Task: estimate the DFT-r2SCAN result for Ag on In's site in bixbyite In2O3 [Ia-3] (on the In site with 6 O neighbours at a mean 2.19 Å, net spin 1 μB at charge +1 and 0 μB at charge 0, in a metastable form at charge +1) (remark: the host also self-traps holes; such barriers missed their lab check, and real ones can be far lower).
Answer: classical hole capture barrier at charge 0 from the configuration coordinate diagram 0.01 eV and nonradiative hole capture barrier in the Marcus approximation, charge state 0 before capture 0.01 eV

Task: estimate the DFT-HSE06 result for the (S_O–Al_Si) defect complex in alpha-quartz SiO₂ (charge-state-specific ground-state geometry) (remark: the supercell may bias an open shell's anisotropy; not checked against measurements).
Answer: rate of change of formation energy with (001) in-plane biaxial tensile strain at charge 0 -89 meV/%, strain derivative of the defect formation energy for uniaxial stress along [100] (tensile strain positive), charge state 0, minimum over defect orientations -72 meV/% and highest slope of formation energy vs. tensile strain among defect orientations, uniaxial stress along [100], charge 0 -13 meV/%

Task: estimate the r2SCAN with HSE06 band edges result for the Re_Zr defect in Pb₂ZrTiO₆ [R3m, No. 160] (remark: a charge may not be stable; such peaks were too low in GaN).
Answer: luminescence peak if a centre of charge +3 captures an electron radiatively 1.25 eV

Task: estimate the ωB97M-V//ωB97X-D3(BJ) result for gaseous ScH(iPr) (name: hydrido(isopropyl)scandium) (remark: not checked against measurements).
Answer: adiabatic IE 5.60 eV

Q: What does DFT-r2SCAN give for Bi in solid solution in NbSi₂ [P6₂22, No. 180] (chemical-potential range limited by precipitation of the pure elements or by vacancies forming spontaneously, without other compounds as competing phases) (remark: this method missed its lab check)?
A: The Q (V_Si mechanism, equilibrium, Nb-rich, from the most stable site) is 2.01 eV and the Si-rich equilibrium activation enthalpy of diffusion via V_Si, with its most stable site as the zero of energy is 2.81 eV.

Q: What does r2SCAN ΔSCF give for a Ga atom (neighbours O at 1.81, 1.84, 1.87 and 1.89 Å; nearest metal Ga at 2.92 Å; 2.33 Å from the defect) at an O vacancy (charge +2; the missing O was bonded to 1 In, 2 Ga and 1 Zn; nearest metals Zn at 2.2 Å, Ga at 2.3 Å, Ga at 2.3 Å, In at 2.5 Å and Ga at 3.3 Å) in amorphous In-Ga-Zn oxide (In:Ga:Zn = 2:3:1) (remark: not checked against measurements; a learned potential made the glass; includes a lasting rearrangement of the glass; without the cell's charged background, about 0.2 eV higher per unit of positive charge)?
A: The core-electron binding energy shift ΔCEBE of Ga 2p from the Ga mean in the defect-free film is 0.81 eV.

Q: What does DD-PBE0 on HSE06 geometries give for the (Zn_Sn–N_O) defect complex in rutile SnO₂ [P4₂/mnm, No. 136] (charge 0, spin 1/2, about C1 symmetry, nucleus: O with 3 Sn at 2.05 to 2.08 Å, 2.8 Å from the atom with the most spin)?
A: The isotropic hyperfine parameter a for ¹⁷O is -9.15 MHz, the ¹⁷O anisotropic HFCC A_aniso (A∥ = A_iso + 2A_aniso) is -4.67 MHz, the C_Q(¹⁷O) is 6.45 MHz and the net spin within the atom's Voronoi cell is 0.025 electrons.

Q: What does r2SCAN+rVV10 on r2SCAN geometries give for ruthenium interstitial in amorphous La₂O₃ (charge state +4, E_F at midgap, averaged over the lowest-energy site of each cell) (remark: not checked against measurements; a learned potential made the glass; the glass settled further in some cells)?
A: The solution energy with bulk ruthenium as the reference state is 1.61 eV.

Task: estimate the DFT-r2SCAN result for an extra N atom in amorphous Ta50Si20N30 (mean over cells) (remark: not checked against measurements; exchange with the host's own atoms wasn't searched, and may be easier; a learned potential made the glass).
Answer: ZPE contribution to the permeation activation energy, referenced to N₂ molecules in the gas phase 0.00 eV

Q: What does rev-vdW-DF2 give for the reaction RuCp2* → Ru(cyclo[CCHCHCHCH])(Cp)* + H* on Al/Ru-terminated RuAl(110) (remark: this method missed its lab check)?
A: The energy barrier for the surface reaction from the adsorbed initial state is 0.25 eV and the apparent activation barrier, referenced to the gas-phase reactant is -0.61 eV.

Q: What does DD-r2SCAN give for the (Hᵢ–Ca_Hf) defect complex in monoclinic HfO₂ [P2₁/c, No. 14] (total magnetic moment 1 μB for q = 0 and 0 μB for q = -1) (remark: one charge is never the lowest (negative U); such values missed their lab check)?
A: The effective phonon energy ħΩ in charge state 0, along the 0/-1 configuration coordinate is 27 meV, the Franck–Condon shift d_FC in charge state -1, from the geometry of charge state 0 is 1.56 eV, the Huang–Rhys factor S for relaxation in charge state -1 from the geometry of charge state 0 is 48, the effective phonon energy ħΩ in charge state -1, along the 0/-1 configuration coordinate is 29 meV and the free-to-bound emission linewidth at 0 K (electron capture in charge state 0) is 0.59 eV.

Task: estimate the transition-state theory with Eckart tunneling on ωB97M-V//ωB97X-D3(BJ) result for the gas-phase abstraction Cu(iPr-amd) + NH2 → Cu(CH3CH(CH3)NC(CH3)NC(CH3)CH3) + NH3 (iPr-amd: N,N'-diisopropylacetamidinate) (remark: not checked against measurements; in ωB97M-V at 300 °C it's limited by collisions, so only an upper bound; overstated, as the saddle lies below the reactants).
Answer: log10 k at 100 °C (high-pressure limit, k in cm³ molecule⁻¹ s⁻¹) -9.2, log10 k at 200 °C (high-pressure limit, k in cm³ molecule⁻¹ s⁻¹) -9.2, log10 k at 300 °C (high-pressure limit, k in cm³ molecule⁻¹ s⁻¹) -9.1 and log10 k at 400 °C (high-pressure limit, k in cm³ molecule⁻¹ s⁻¹) -9.1

Task: estimate the DFT (LDA) result for polar orthorhombic HfO₂ with Ce substituting for 12.5% of the cations ((001) film with ε_xx = ε_yy = +2% in the film plane, one Hf₂₈Ce₄O₆₄ SQS supercell, homogeneous reversal via space group Pbcm, O atoms traversing the cation planes) (remark: not checked against measurements).
Answer: energy barrier for polarization reversal 156.8 meV per formula unit, energy of the switched state referenced to the as-built state, dopants staying on the same sites -0.3 meV per formula unit and P_s along c (ΔP/2) 72.0 μC cm⁻²

Task: estimate the DFT-r2SCAN result for the (N_O–Ca_Ga) defect complex in beta-Ga₂O₃ [C2/m, No. 12] (charge +3, at a 6-fold site of Ga and a 3-fold site of O, C1 symmetry, local vibrational mode: the highest of 2) (remark: its lab check passed, but had no case like this).
Answer: Δω_harm (¹⁴N → ¹⁵N at the defect N) -20.7 cm^-1

Task: estimate the ωB97M-V/C-PCM//B3LYP-D4 result for aqueous Ge-Si scission with the HF/H₃O⁺ pair as the etchant (GeH(OH)₂-SiH₃ cluster for SiGe) (3 more waters included explicitly, 1 mol dm⁻³ etchant with its components already associated, proceeds associatively) (remark: this method missed its lab check; the change with temperature is unreliable; ωB97M-V's barriers for Ge and SiGe are far above those from measured etch rates).
Answer: common logarithm of the transition-state theory (TST) rate per bond per second with 1 molar pre-associated etchant at 80 °C -16.6

Q: What does HSE06-D3(BJ) on r2SCAN+rVV10 geometries give for one CO molecule on free-standing monolayer h-BN with a triangular 16-atom hole (ten B and six N) whose 12 rim atoms are replaced by O (two-sided asymmetry of the relaxed defect, with one side defined as upper) (remark: r2SCAN+rVV10 missed its lab check on the few such cases measured)?
A: The physisorption energy on the upper side, negative if bound is -0.110 eV.

Q: What does rev-vdW-DF2 on r2SCAN+rVV10 geometries give for one Kr atom in Nb₂O₅ glass (remark: not checked against measurements; a learned potential made the glass)?
A: The insertion energy at the most favorable site (from the gas phase, negative when bound, median across 5 cells) is 0.40 eV.

Task: estimate the PBEsol on r2SCAN geometries result for Si-rich a-SiN:H (13% H) containing one added Ir atom (charge state +1, E_F at midgap, averaged over the lowest-energy site of each cell) (remark: not checked against measurements; the glass is a bond-switching model; the glass settled further in some cells).
Answer: solution energy with bulk iridium as the reference state 0.76 eV and solution energy with a gas-phase Ir atom as reference -7.62 eV

Q: What does PBE0-D3(BJ)/SMD//B3LYP-D4 give for the aqueous oxidation of the Ge-Si bond of Ge(OSiH3)2(SiH3)-SiH3 (a cluster model of SiGe under its native oxide) by H2O2 (3 further explicit waters, etchant at 1 mol/L, multistep oxidation) (remark: this method missed its lab check; in ωB97M-V/SMD it lies below a neighboring minimum, so is no barrier from that side)?
A: The ΔG‡(TS1) relative to separated reactants (Si–O formation + 2 H transfers, 25 °C) is 66.8 kJ/mol.

Task: estimate the DFT-PBEsol result for Pca2₁ ZrO₂ with 12.5% Gd on cation sites, compensated by vacancies on 3.12% of O sites (ε_xx = ε_yy = +2% referred to the polar phase's (111) plane, this phase's own lowest-energy orientation, one SQS realization, Zr₂₈Gd₄O₆₂) (remark: not checked against measurements; the best-oriented polar phase is strongly distorted).
Answer: shortest lattice parameter of the pseudocubic cell 5.145 Å, pseudocubic lattice parameter b_pc, with a_pc ≤ b_pc ≤ c_pc 5.182 Å and longest edge of the pseudocubic cell 5.313 Å

Q: What does r2SCAN-D4//ωB97X-D3(BJ) give for the gas-phase oxidative addition Rh(EtCp) + HI → RhH(EtCp)I (remark: the same calculation in ωB97M-V missed its lab check on transition metals' reaction enthalpies)?
A: The 298 K reaction enthalpy is -281.3 kJ/mol.

Task: estimate the harmonic transition-state theory on RPBE//rev-vdW-DF2 result for (CH₃)₂NNH₂* → N(CH₃)₂* + NH₂* on Ru(0001) precovered with 11.8 F atoms/nm² (supercell area of 1.02 nm²) (remark: the barrier may be too high, as the path starts above the reactants' lowest state; any barrier to entering the layer is left out; may be too fast, as any rise to the separated fragments isn't counted).
Answer: log10 of the probability of reaction per impinging gas molecule at 300 °C, provided the layer does not block it -19.8

Task: estimate the ωB97M-V/SMD//B3LYP-D4 result for the first transition state in the aqueous oxidation of the Si-Ge bond of Si(GeH3)(OH)2-GeH3 (a cluster model of SiGe) by H2O2 (4 further explicit waters, etchant at 1 mol/L, multistep oxidation; at this point: Si-O forms and H transfer).
Answer: Si–Ge(leaving group) Wiberg bond index 0.87, partial charge on the central Si from IAO population analysis 1.15 e, IAO-derived partial atomic charge on the Ge being displaced 0.14 e and Si-O WBO (bond being formed) 0.38

Task: estimate the r2SCAN on r2SCAN+rVV10 geometries result for a C atom (in C5HF6O2; bonded to O and 2 C; one of 2 alike) of reacted hexafluoroacetylacetone (enol) (split into C5HF6O2 (on Cu) and H (on O)) on clean (111) surface of Cu₂O (θ = 0.81 nm⁻²) (remark: another termination may be more stable; the surface is metastable, as it has a lower form; includes a rearrangement of the slab; other products may be lower).
Answer: Q_Bader of C (ground state) 0.82 e

Task: estimate the DFT-HSE06 result for Hf on Zr's site next to Y on Zr's site in monoclinic ZrO2 [P21/c] (charge +1, spin 1, about C1 symmetry, nucleus: O with 2 Zr at 2.12 to 2.14 Å, 1 O at 2.26 Å and 1 Y at 2.26 Å, 2.65 Å from the atom with the most spin).
Answer: isotropic hyperfine parameter a for ¹⁷O -33.0 MHz, ¹⁷O anisotropic HFCC A_aniso (A∥ = A_iso + 2A_aniso) -38.1 MHz, C_Q(¹⁷O) -8.72 MHz, η 0.17, net spin within the atom's Voronoi cell 0.487 electrons and PAW-sphere s spin population of the atom 0.011 electrons

Q: What does PBE0-D3(BJ) on r2SCAN+rVV10 geometries give for the reaction La-O + H2 → La-H + H-O of one molecule with one La-O bond in LaAlO₃ glass (mean of representative bonds, n = 3) (remark: barely checked against measurements; a learned potential made the glass; probably about 0.2 eV too low, to judge by coupled cluster on molecules; the search is unsure in glasses with a metal; at some sites the attacked bond doesn't fully break; at some sites it includes a lasting rearrangement of the glass)?
A: The ΔE‡ (relative to the separated gas molecule and glass) is 1.79 eV.

Task: estimate the PBEsol (partly with r2SCAN force constants) + T-matrix and Boltzmann transport result for Re on Ga's site in wurtzite GaN [P63mc] (charge +2, 2 unpaired electrons, no free-carrier scattering, 1e20 defects/cm³, averaged over directions) (remark: the same calculation in r2SCAN missed its lab check on dopants that give free carriers; the defect's scattering is probably a little low; leaves out scattering by the defect's spin or reorientation; from a small supercell, whose images affect the defect strongly).
Answer: κ_lat at room temperature with the defect modeled as a pure force-constant perturbation 140 W/mK

Task: estimate the DFT-r2SCAN result for TaAl₃ [I4/mmm, No. 139] (D0_22, constant P = 4 GPa, tension ∥ [001], other stress components relaxed, stress and strain relative to the hydrostatically compressed cell) (remark: past the first instability in r2SCAN).
Answer: volume strain ε_V in tension at ε = 32.5% 26.2 %

Q: What does BEEF-vdW on rescaled rev-vdW-DF2 geometries give for out-diffusion of Cl at the tetragonal MoSi₂(110) surface terminated by both Mo and Si (1.9 Cl atoms/nm², from the most stable site 2.15–4.3 Å below the surface to the most stable surface site) (remark: not checked against measurements; metastable, as a structure with a displaced host atom lies over 1 eV lower; a lower route may have been missed; the saddle leads to a state with a displaced host atom; not the effective barrier, as the route passes a lower minimum that would trap the atom)?
A: The saddle-point energy relative to the initial site, ZPE not included is 0.18 eV.

Q: What does HSE06 on r2SCAN geometries give for an O atom (bonded to 3 Ga; 3.12 Å from the defect) at an O vacancy (charge 0; the missing O was bonded to 1 In and 3 Ga; nearest metals Ga at 1.5 Å, Ga at 2.0 Å, Ga at 2.4 Å, In at 2.5 Å and Ga at 3.2 Å) in amorphous In-Ga-Zn oxide (In:Ga:Zn = 1:4:1) (remark: such values missed their lab check; a learned potential made the glass)?
A: The NQCC C_Q for ¹⁷O is 4.81 MHz.

Q: What does optB88-vdW//rev-vdW-DF2 give for MoOCl₄* → MoCl₄* + O* on Mo(321) precovered with 16.2 B/nm² (supercell area of 1.11 nm²) (remark: the same calculation in rev-vdW-DF2 missed its lab check on clean surfaces' barriers; the search may have missed a lower arrangement of the layer; the barrier may be far too high, as the top wasn't joined to the reactant; no saddle, as the path falls straight to the products)?
A: The E_a,app along the proposed path (gas-phase reactant as reference) is -3.27 eV.

Task: estimate the DFT-r2SCAN result for a Zn atom (bonded to 5 O; to 4 O without the defect; 2.84 Å from the defect) at interstitial H (charge -1; as a hydroxyl; nearest metals Zn at 2.3 Å, Zn at 2.3 Å, Zn at 2.5 Å, Zn at 2.6 Å and Zn at 2.8 Å) in amorphous indium gallium zinc oxide with an atomic ratio of In:Ga:Zn = 2:1:3 (remark: such values missed their lab check; a learned potential made the glass; metals trap two of the electrons, and in HSE06 such forms are almost never as stable as charge +1; includes a lasting rearrangement of the glass).
Answer: ⁶⁷Zn quadrupole coupling constant (C_Q) -24.4 MHz and quadrupole asymmetry parameter η 0.41